Calculated properties

## TlPdPS4 in P42/mcm
HSE06 hybrid DFT results
calculated E_g^dir: 2.60 eV

## AgC5N6H3 in P21/c
HSE06 hybrid DFT results
calculated E_g^dir: 3.07 eV

## Cs2Cu2TiSe4 in P42/mcm
r2SCAN meta-GGA results
calculated E_g^dir: 1.88 eV

## mullite-type Bi2Al4O9
HSE06 hybrid DFT results
calculated E_g^dir: 4.09 eV
calculated band gap including spin-orbit coupling: 3.92 eV

## TlPb2S2Br in C2/m
HSE06 hybrid DFT results
calculated E_g^dir: 1.77 eV

## CdPo in P42/mnm
r2SCAN meta-GGA results
calculated E_g^dir: 0.06 eV

## Bi2SeS2 in P3m1
HSE06 hybrid DFT results
calculated E_g^dir: 1.35 eV

## KBa2VO5 in I4/mcm
r2SCAN+rVV10 results
calculated E_g^dir: 1.83 eV

## gallium antimonate in P21/c
HSE06 hybrid DFT results
calculated E_g^dir: 3.16 eV

## zinc iodate in P3
HSE06 hybrid DFT results
calculated E_g^dir: 4.68 eV

## Rb2Pd3S4 in Fmmm
HSE06 hybrid DFT results
calculated E_g^dir: 2.28 eV

## InTeCl in C2/m
HSE06 hybrid DFT results
calculated E_g^dir: 1.70 eV

## Ca2MgP2 in Cmc21
r2SCAN+rVV10 results
calculated E_g^dir: 1.94 eV

## Ac2MgSi3O10 in P-1
HSE06 hybrid DFT results
calculated E_g^dir: 6.40 eV

## TlDyP2Se6 in P21
HSE06 hybrid DFT results
remark: 4f levels left out
calculated E_g^dir: 2.33 eV

## Nd2Zn3P4 in P63/mmc
r2SCANh results
remark: 4f levels left out
calculated E_g^dir: 1.38 eV